Simulation summary

Crystal  Method  Nearest-neighbour distance to Mo at the preferred adsorption site [angstrom]  h_ad at the global-minimum site (zero at the clean surface's outermost atom) [angstrom]  Bader charge at the lowest-energy site [e]  Absolute value of the Hirshfeld-projected spin moment on the adatom, most stable site [μ_B]
a single Au adatom on Mo(110)  r²SCAN+rVV10  2.68  2.10  -0.57  0.00